Calculated properties

crystal & symmetry & theory & volumetric mass density [g/cm3] & mean nearest-neighbour (NN) spacing [angstrom] & length of lattice vector a [angstrom] & lattice constant b [angstrom] & unit-cell parameter c [angstrom] & conventional unit-cell parameter β [degrees] \\
\hline
As$_3$PTe$_6$ & Cm & rVV10 & 5.771 & 2.775 & 20.01 & 4.123 & 7.186 & 97.51 \\